Simulation summary

Q: What does r²SCAN give for ZnO (zinc oxide) (space group #186) (B4 structure, tensile axis ∥ [2-1-13], uniaxial stress state)?
A: The Zn-O bond length (most elongated bond of this type) under a tensile strain of 0% is 1.973 angstrom, the Zn-O bond length (most elongated bond of this type) under a tensile strain of 1% is 1.975 angstrom, the Zn-O bond length (most elongated bond of this type) under a tensile strain of 2.5% is 1.979 angstrom, the Zn-O bond length (most elongated bond of this type) under a tensile strain of 5% is 1.985 angstrom, the Zn-O bond length (most elongated bond of this type) under a tensile strain of 7.5% is 1.994 angstrom and the Zn-O bond length (most elongated bond of this type) under a tensile strain of 10% is 2.006 angstrom.